First-principles data

Cs4RbBr5 (space group I4/mmm)
functional: r²SCAN+rVV10
electrons per atom (filled shells, Cs 5p): 6.0
band centre from the valence band top (filled shells, Cs 5p): -6.22 eV
electrons per atom (filled shells, Rb 4p): 6.0
band centre from the valence band top (filled shells, Rb 4p): -8.89 eV
electrons per atom (filled shells, Br 4p): 5.8
band centre from the valence band top (filled shells, Br 4p): -0.30 eV

Yb7Co4InGe12 (space group P4/m)
functional: r2SCAN
plasma frequency: 2.21 eV
rms Fermi velocity: 2.17 ×10⁵ m/s
resistivity times mean free path: 23.6 ×10⁻¹⁶ Ω m²
lowest plasma frequency: 1.43 eV
highest plasma frequency: 3.26 eV
resistivity times mean free path along best axis: 12.0 ×10⁻¹⁶ Ω m²

Th3Au4 (space group R-3)
functional: r2SCAN
states at the Fermi level per eV per atom of its element (Th 6d): 1.27
states at the Fermi level per eV per atom of its element (Th 5f): 0.31
states at the Fermi level per eV per atom of its element (Au 5d): 0.094

orthorhombic CaYRhGa (space group Amm2)
functional: r2SCAN
bulk modulus: 62 GPa